We ran HSE on the Ga_Si–B_Si pair in Si (silicon) (charge -1, spin 1/2, about C3v symmetry, nucleus: Si with 4 Si at 2.36 to 2.37 Å, 5.77 Å from the atom with the most spin, mean of 3 alike) (remark: probably depends on the cell's size; the isotropic part lacks core polarization) and found that its isotropic ²⁹Si hyperfine parameter A_iso is -2.75 MHz and its ²⁹Si anisotropic hyperfine parameter b (with A∥ = a + 2b) is -1.47 MHz. When the Fe_i defect in 4H-silicon carbide in P63mc (4H polytype, charge -1, spin 1/2, about C1 symmetry, nucleus: Si with 4 C at 1.78 to 1.90 Å, 3.8 Å from the atom with the most spin) is calculated with r²SCAN on HSE06 geometries (remark: the isotropic part lacks core polarization), the isotropic ²⁹Si hyperfine parameter A_iso is -25.2 MHz and the ²⁹Si anisotropic hyperfine parameter b (with A∥ = a + 2b) is -1.87 MHz. We ran PBEsol on HSE06 geometries on the C_Si–Al_Si pair in beta-silicon nitride in P63/m (charge 0, spin 1/2, about C1 symmetry, nucleus: Si with 4 N at 1.72 to 1.74 Å, 1.72 Å from the atom with the most spin, the higher in isotropic coupling's size of 2 such) (remark: the isotropic part lacks core polarization) and found that its isotropic ²⁹Si hyperfine parameter A_iso is 24.2 MHz and its ²⁹Si anisotropic hyperfine parameter b (with A∥ = a + 2b) is 0.76 MHz. We ran HSE on interstitial B in alpha-quartz SiO2 in P3221 (charge +2, spin 1/2, about C1 symmetry, nucleus: Si with 4 O at 1.58 to 1.77 Å, 2.86 Å from the atom with the most spin) (remark: this charge is never the stable one; the isotropic part lacks core polarization) and found that its isotropic ²⁹Si hyperfine parameter A_iso is -44.5 MHz and its ²⁹Si anisotropic hyperfine parameter b (with A∥ = a + 2b) is -2.63 MHz.